| Crystal | Symmetry | expt. | Method | Shear modulus [GPa] | Young's modulus (Y) [GPa] |
|---|---|---|---|---|---|
| Sc₆TaTe₇I₇ | P3, trigonal | - | r2SCAN+D4 | 14 | 33 |
| MgAl₃PTe₄ | P1, triclinic | - | r²SCAN | 22 | 56 |
| cesium palladium sulfide (CsPd₂S₃) | R3̄m, rhombohedral | - | r2SCAN+rVV10 | 16 | 42 |
| SrSmInSeS3 | Pnma | - | r2SCAN+rVV10 | 16 | 43 |
| LiVSi2N4 | P63/mmc | - | r2SCAN+rVV10 | 122 | 300 |
| TaNF₂ | Pnma, orthorhombic | - | r2SCAN+rVV10 | 47 | 117 |
| LaYGe2 | Pmn21 | - | GGA-PBEsol | 51 | 126 |
| Mg3Ti2O7 | P-1 | - | r²SCAN | 59 | 148 |
| scheelite-type CaZnF₄ | - | - | r²SCAN | 18 | 50 |
| Na₂Si₂O₅ | P2₁/c, monoclinic | Na2Si2O5 (amorphous): shear modulus 22.9 GPa, Young's modulus 60.3 GPa | r²SCAN | 37 | 88 |
| MgInAsTe | P3̄m1, trigonal | - | r2SCAN+rVV10 | 14 | 38 |
| Au-Cd compound Au₂Cd₃ | P3̄m1, trigonal | - | r²SCAN | 17 | 48 |
| sodium gallium selenide (NaGaSe₂) | I4/mcm, tetragonal | - | r2SCAN+rVV10 | 17 | 43 |
| Cs2Ba2TiNb2O10 | Cmcm | - | r²SCAN | 33 | 84 |
| potassium niobium oxide (KNb₁₃O₃₃) | Pmmm, orthorhombic | - | r²SCAN | 34 | 88 |
| BaAl2Te4 | P2/m | - | r2SCAN+rVV10 | 16 | 40 |
| Sc₂Si₂S₇ | P2₁/c, monoclinic | - | r²SCAN | 37 | 93 |
| barium tungsten aluminum boride (BaW₂₄Al₆B₂₄) | P4̄2m, tetragonal | - | r²SCAN | 135 | 327 |
| Ca2Cu6Pt7AuO24 | P-1 | - | r²SCAN | 77 | 205 |
| Sc-Zr-Al compound ScZr₂Al | P4/mmm, tetragonal | - | r²SCAN | 48 | 122 |
| potassium aluminum tantalum telluride (KAlTa₄Te₄) | P4/m, tetragonal | - | r2SCAN+rVV10 | 11 | 27 |
| MnAl7Nb7WO32 | Pm | - | r²SCAN | 75 | 199 |
| SrLaMnAlO6 | P63/mmc | - | r2SCAN+rVV10 | 98 | 250 |
| Cu₃ZnRuIr₃Te₁₆ | R3̄, rhombohedral | - | r2SCAN+rVV10 | 42 | 109 |